CoPdNi$_{2}$ in P3m1 by PBEsol+DMFT → largest lasting moment of a d shell in the paramagnet 1.365 μB, largest instantaneous moment of a d shell 1.808 μB, mass enhancement of the quasiparticles 2.911